## zinc-blende MnS
HSE06+D3 results
remark: in its own antiferromagnetic order
magnetic moment: 0.00 μB per atom